Computed values

When Ag substituting for Mg in MgCd2HgS4 (I-42m) (1 in 4) is calculated with DFT-PBEsol, the substitution energy is 3.41 eV.
We ran r2SCAN+D3(BJ) on Y substituting for Ba in BaLaF5 (C2/c) (1 in 6) (remark: doubtful: it includes the strain energy of another functional's geometry) and found that its substitution energy is 2.77 eV.
When antimony on the magnesium site (SbMg) in H5 Mg1 Rb3 (I4/mcm) (1-in-4 replacement) is calculated with r2SCAN+D3(BJ), the substitution energy is 2.71 eV.
When nitrogen on the oxygen site (NO) (5-fold site) in Ba1 Mg1 Na2 O8 P2 (P3̄) (1-in-24 replacement) is calculated with TM (remark: doubtful: it includes the strain energy of another functional's geometry), the substitution energy is 5.37 eV.
When tantalum on the cobalt site (TaCo) in L10 CoPt (1-in-16 replacement) is calculated with DFT-HSE06 (remark: doubtful: it includes the strain energy of another functional's geometry), the substitution energy is -2.41 eV.
We ran AM05 on O substituting for N (site 5 of 6) in BaWN3 (P1) (1 in 18) (remark: doubtful: it includes the strain energy of another functional's geometry) and found that its substitution energy is -2.76 eV.
We ran DFT-HSE06 on gallium on the arsenic site (GaAs) (next to 6 Nb) in As1 C1 Nb1 Ta1 (P6̄m2) (1-in-8 replacement) and found that its substitution energy is 0.71 eV.
When tantalum on the palladium site (TaPd) in L12 PdCu₃ (1-in-8 replacement) is calculated with DFT-PBEsol, the substitution energy is 1.24 eV.